DFT results

r²SCAN+U gives copper cobalt oxide (Cu2CoO4) (space group Fd-3m) a formation enthalpy of -0.92 eV/atom.

DFT (r2SCAN) predicts that scandium hafnium zirconium nitride (Sc3HfZr4N8) (space group R-3m) has a Hf quadrupolar coupling constant CQ (absolute value) of 129 MHz and a position of the highest-frequency peak in the hafnium NQR spectrum of 27.7 MHz.